Computed values

perovskite SrZrO3 with 1 La for Sr and 1 Li for Sr in 8 formula units, lowest arrangement found, stress-free, space group Pm | r²SCAN+rVV10 (remark: not checked against measurements) | avg. bond distance for Zr 2.097 Å | minimum Zr bond distance d_min 2.052 Å | effective coordination number of Zr 6 | largest zirconium shift from the ideal position 0.10 Å | largest oxygen shift from the ideal position 0.58 Å